compound	system	theory	remark	result
clean TiN(100) surface	tris(cyclopentadienyl)lanthanum adsorbed on a full inhibitor layer of butanethiol (bound by BuSH → C4H9S* + ½ H2; 5.6 per nm²), less one molecule per cell,, 1.78 nm² periodic slab model	transition-state theory on optB88-vdW//r²SCAN+rVV10	not checked against measurements; the reference layer relaxed to a lower form; with estimated vibrations	Arrhenius activation energy of molecular desorption (250 °C) 1.12 eV; log10 of the rate constant of molecular desorption in s⁻¹ (150 °C) 4.6; log10 of the rate constant of molecular desorption in s⁻¹ (250 °C) 7.2; log10 of the rate constant of molecular desorption in s⁻¹ (350 °C) 8.9
amorphous HfO2 with 6.7 OH per nm²	MoCl5 adsorbed on a full inhibitor layer of bis(dimethylamino)dimethylsilane (bound by SiMe2(NMe2)2 + H* → SiC4H12N* + C2H7N; 1.7 per nm²), less one molecule per cell,, 1.19 nm² cell	transition-state theory on r²SCAN+rVV10	not checked against measurements; its electronic state is in doubt; one patch of a glass that a learned potential made; with estimated vibrations	Arrhenius activation energy of molecular desorption (400 °C) 0.89 eV; log10 of the prefactor of molecular desorption in s⁻¹ (400 °C) 19.1; log10 of the rate constant of molecular desorption in s⁻¹ (250 °C) 10.5; log10 of the rate constant of molecular desorption in s⁻¹ (400 °C) 12.4